formula & case & functional & remark & result \\
\hline
hydroxylated monoclinic HfO2(-111) surface bearing 2.3 terminal OH and 2.3 bridging OH per nm² & reaction O-H* + AsCl3 → O-AsCl2* + HCl (first ligand exchange), cell area 1.31 nm² & r²SCAN+rVV10 & not checked against measurements; the reference surface relaxed to a lower form; the surface rearranged as it relaxed & reaction energy with reactants and products at infinite separation -0.67 eV; reaction energy ΔE at the best site sampled, with reactants and products at infinite separation -0.82 eV; ΔE_rxn from separated reactants to products still adsorbed on the surface -1.07 eV; energy required to desorb the gaseous product 0.40 eV \\
the reaction Mo(NH)I3* → Mo(HI)NI2* on Mo/N-terminated β-Mo2N(001) & - & RPBE//rev-vdW-DF2 & this method puts whole depositions too far uphill; the program warned about an electronic state & reaction energy E_rxn, non-interacting separate adsorbates 2.11 eV \\
TiBr2_ads + H_ads → TiBr_ads + HBr_ads on mixed Si/Ti-terminated C54-TiSi2(131) (a < b < c) & - & r²SCAN+rVV10//rev-vdW-DF2 & this method puts whole depositions too far uphill & reaction energy E_rxn, non-interacting separate adsorbates 2.52 eV \\
CH3C(CH3)NCHCHN(a) → CH3C(CH2)NCHCHN(a) + H(a) on the Al-terminated (100) face of NiAl & - & optB88-vdW//rev-vdW-DF2 & not checked against measurements & reaction energy E_rxn, non-interacting separate adsorbates -0.56 eV \\